Computed values

| crystal | space group | system | method | remark | result |
|---|---|---|---|---|---|
| rammelsbergite (NiAs2) | Pnnm | r2SCAN structure, axes c < a < b | r2SCAN with spin–orbit coupling | - | areal ballistic conductance for transport normal to the (111) plane 0.467 ×10¹⁵ S/m² |
| c-Si | - | Ge_Si–C_i pair, charge 0, atom: C with 3 Si at 1.73 to 1.81 Å, part of the defect | HSE06 ΔSCF on r2SCAN geometries | such values missed their lab check; one k-point can split like atoms by about 0.3 eV | C 1s core-level shift with respect to C_Si in the 0 charge state -2.56 eV |
| P6₃mc phase of ZnO with 2.08% of its zinc atoms replaced by hafnium (8.8×10²⁰ cm⁻³) | - | neutral dopants on a regular lattice, r2SCAN cell of the dopant-free crystal, SOC off | LAK on r2SCAN geometries | not checked against measurements | number of free electrons donated by each dopant atom 2 |
| decomposition step of surface-bound cyclic CH2CH2CH2CH2CH2 to cyclic CH2CH2CH2CH2CH plus adsorbed H on Rh(111) | - | - | optB88-vdW//rev-vdW-DF2 | the same calculation in rev-vdW-DF2 missed its lab check | forward activation barrier from the adsorbed reactant 0.70 eV; ETS − E(gas-phase reactant) -0.02 eV |
| amorphous InGaZnO_x (In/Ga/Zn molar ratio 1/1/2) | - | O atom (bonded to 1 In and 3 Zn; 3.62 Å from the defect) at an O vacancy (charge 0; the missing O was bonded to 1 In, 1 Ga and 2 Zn; nearest metals Zn at 1.6 Å, In at 1.9 Å, Zn at 2.3 Å, Ga at 2.5 Å and Zn at 3.2 Å) | DFT (r2SCAN) | such values missed their lab check; a learned potential made the glass; it may ionize in a larger cell; includes a lasting rearrangement of the glass | ¹⁷O QCC (C_Q) -1.44 MHz; EFG asymmetry parameter η 0.80 |
| free-standing (101) slab of polar orthorhombic (Pca21) Hf0.5Zr0.5O2 with 4 cation layers | - | Ps along c, interleaved Hf and Zr atomic layers, nothing adsorbed | r2SCAN+rVV10 | not checked against measurements; the k-mesh can miss a band edge | electron affinity from the bulk CBM at the positive polar surface 1.42 eV; electron affinity from the bulk CBM at the negative polar surface 2.36 eV |
| GaN(0001), with OH on three in four of the top Ga atoms and H2O on the rest, after replacing 1.0 OH per nm² by F | - | 1.05 nm² cell | r2SCAN+rVV10 | from a provisional projection; the polar slab has an unscreened field; the starting surface has a lower form | average ICOHP of the F-Ga bonds for added F coordinated to 1 Ga -6.49 eV; average F–Ga ICOBI of added F atoms coordinated to 1 Ga 0.58 |
| interstitial molecular O2 in amorphous In-Ga-Zn-O with In:Ga:Zn of 3:1:1 | - | charge -1, as a superoxide ion, with O bonded to no metal, and O bonded to In at 2.35 Å, In at 2.53 Å | DFT (r2SCAN) | a learned potential made the glass; in a larger cell the conduction band may take its electrons | r(O–O) 1.322 Å; highest harmonic vibrational frequency of the defect atoms (host fixed) 1170 1/cm; mean QTAIM charge of those O atoms -0.40 e |
| monoclinic ZrO2 | P21/c | Rh on Zr's site, net spin 1 μB at charge -4 and 0 μB at charge -5, in a metastable form at charge -4 | hybrid DFT (HSE06) | one charge is never the lowest (negative U); it has rearranged away from the named sites; one vibration describes it poorly; such barriers missed their lab check, and real ones can be far lower | classical electron trapping barrier from configuration-coordinate potential energy curves, defect charge -4 before capture 0.13 eV; Marcus barrier for electron capture in charge state -4 0.05 eV |
| CH2N* ⟶ HCN* + H* at the Al-terminated (110) facet of γ-phase TiAl | - | - | rev-vdW-DF2 | this method missed its lab check | forward activation barrier from the adsorbed reactant 0.61 eV |
| single Cd adatom on free-standing monolayer h-BN with an H-terminated six-atom ring vacancy (6 rim atoms, one H each) | - | - | rev-vdW-DF2 on r2SCAN+rVV10 geometries | not checked against measurements | energy barrier for passing through the monolayer from the landing site 1.89 eV |
| a-HfO2 (6.7 OH/nm²) | - | reaction C4H4N* + H2O → pyrrole + OH* at a full inhibitor layer of pyrrole (bound by pyrrole + OH* → C4H4N* + H2O; 3.3 per nm²), 1.19 nm² slab cell, gas phase at 10 Pa | transition-state theory on rev-vdW-DF2//r2SCAN+rVV10 | r2SCAN+rVV10 missed its lab check on layers' densities and losses; one patch of a glass that a learned potential made | Arrhenius activation energy for desorption of the gaseous product at 250 °C 0.65 eV; log10 of the rate coefficient for desorption of the gaseous product in s⁻¹ at 250 °C 10.3 |
| bare Mo(110) surface | - | HfCl4 adsorbed on a full inhibitor layer of trimethoxy(propyl)silane (bound by Si(nPr)(OMe)3 → SiC5H13O2* + CH2O* + ½ H2; 2.0 per nm²), less one molecule per cell,, 1.54 nm² supercell | optB88-vdW//r2SCAN+rVV10 | not checked against measurements; it binds more strongly between the inhibitors | molecular E_ads, negative for exothermic adsorption -2.43 eV |
| Al/Ir-terminated IrAl(110) with adsorbed Ir(CH2CHCH2)(CO)3 | - | - | detailed balance with unit sticking on RPBE//rev-vdW-DF2 | the same calculation in rev-vdW-DF2 missed its lab check on binding energies; some starts fell apart, so it may be short-lived | log₁₀ of the desorption rate coefficient in s⁻¹ at 200 °C 2.6; log₁₀ of the desorption rate coefficient in s⁻¹ at 300 °C 5.6; log₁₀ of the desorption rate coefficient in s⁻¹ at 400 °C 7.7 |
| isolated neutral Cd–In diatomic system | - | spin-polarized (unrestricted), lowest state found | scalar-relativistic r2SCAN | - | expectation value of the S² operator with the atoms 0.8 Å apart 0.75; expectation value of the S² operator with the atoms 0.9 Å apart 0.76; expectation value of the S² operator with the atoms 1 Å apart 0.76; expectation value of the S² operator with the atoms 1.1 Å apart 0.76; expectation value of the S² operator with the atoms 1.2 Å apart 3.75; expectation value of the S² operator with the atoms 1.3 Å apart 3.76 |
| the reaction Al(CH3)2Cl* → Al(CH3)Cl* + CH3* on Al/Co-terminated CoAl(110) | - | - | rev-vdW-DF2 | this method missed its lab check; it probably has a faster way to split | forward activation barrier from the adsorbed reactant 0.22 eV; ETS − E(gas-phase reactant) -1.34 eV |
| O vacancy–Cl complex near the amorphous Al2O3/bixbyite In2O3(001) interface | - | d_int = 5.2 Å (in a-Al2O3, from interface #1) | DFT (r2SCAN) | one site in one model; shallow levels aren't counted | q (stable for all EF in the bixbyite In2O3 gap) 1 e |
| polar orthorhombic Hf0.5Zr0.5O2 (space group 29) with cation-site Y at 6.25% and compensating O vacancies on 1.56% of the O sublattice | - | (001) film, +3% biaxial strain, Hf15Zr15Y2O63 SQS cell, homogeneous polarization switching via Pbcm with O crossing the cation planes | HSE06 on r2SCAN+rVV10 geometries | - | theoretical energy gap (at the transition state) 4.5 eV |
| cyclo[CCHCHCHCHCH]* + O* → cyclo[CCCHCHCHCH]* + OH* on Ir(111) | - | - | RPBE//rev-vdW-DF2 | not checked against measurements | energy change of the surface reaction, each species adsorbed on its own -0.05 eV |
| gaseous La(OH) | - | name: hydroxolanthanum | ωB97M-V//ωB97X-D3(BJ) | not checked against measurements; not a one-electron transition, so may not be a spectrum's first strong band | vertical ionization potential 5.34 eV |
| gas-phase dissociation Hf(MeCp)2Me → Hf(MeCp)2 + CH3 | - | - | PBE0-D3(BJ)//ωB97X-D3(BJ) | not checked against measurements; a ground state's spin is unsure | bond cleavage energy at 0 K 3.17 eV |
| P21/c monoclinic phase of Hf0.5Zr0.5O2 with Ti dopants occupying 6.25% of cation sites | - | epitaxially strained to the (001) plane of the polar phase at +2% biaxial strain, in its own lowest-energy orientation, single Hf15Zr15Ti2O64 SQS | HSE06 on r2SCAN+rVV10 geometries | not checked against measurements | theoretical energy gap (counting any defect levels) 4.7 eV |
| gaseous MoBr2 | - | name: molybdenum dibromide | PBE0-D3(BJ)//ωB97X-D3(BJ) | not checked against measurements | vertical ionization potential 8.57 eV; adiabatic ionization energy 8.42 eV; EA_v 1.94 eV; EA_ad 2.59 eV; vertical detachment energy (VDE) of the anion 2.86 eV |
| reaction CH3C* + O* → CH2C* + OH* on the W(110) surface | - | - | harmonic transition-state theory on optB88-vdW//rev-vdW-DF2 | the same calculation in rev-vdW-DF2 missed its lab check on barriers | log10 k_fwd (s⁻¹ per site, unit coverages) at 200 °C -5.3; log10 k_fwd (s⁻¹ per site, unit coverages) at 300 °C -2.3; log10 k_fwd (s⁻¹ per site, unit coverages) at 400 °C -0.1; log10(k_rev/s⁻¹) at 300 °C, per site at unit coverages 9.6 |